DFT results

RPBE//rev-vdW-DF2 run on CO2* → CO* + O* step on an Mo(110) surface pre-dosed with 7.1 CO per nm², simulation cell of 1.12 nm² in the surface plane (remark: any barrier to entering the layer is left out; no saddle, as the path falls straight to the products) finished: barrier along the proposed path, relative to the gas-phase reactant = 0.08 eV